* ordered Sn0.25Si0.75O2 in P3, no. 143: r2SCAN meta-GGA (remark: doubtful) hole mass (harmonic mean over directions) 2.404 m_e
* WMo2Pt in Ama2, no. 40, at the lattice parameters of TiMo2Pt: HSE06 hybrid DFT theoretical band gap 0.0 eV
* NiAuPb2 in P-3m1: r2SCAN+rVV10 volume 21 Å³ per atom
* ZnScInSSe3 in P1, no. 1: DFT (PBEsol) longitudinal speed of sound in a polycrystal 3.162 km/s, transverse speed of sound in a polycrystal 1.631 km/s, elastic Debye temperature 183.8 K
* Cu4Mg2SiGeS8 in Pm, no. 6: HSE06 hybrid DFT formation energy -0.8 eV per atom
* Co3IrPt8 in C2/m, no. 12: r2SCAN meta-GGA bulk modulus 252 GPa
* Al3Au2Zn in P4/mmm, no. 123: PET-OMAD-S (machine-learned potential) elastic constant C11 94.68 GPa, elastic constant C12 103.5 GPa, elastic constant C13 83.61 GPa, elastic constant C33 241.2 GPa, elastic constant C44 27.47 GPa
* Ga4SiO4 in I-4: SCAN+rVV10 mean electron effective mass 0.20 electron masses